Computed values

G-phase Hf6Co7Al16 | DFT (r2SCAN) | magnetic moment per atom 0.22 μB/atom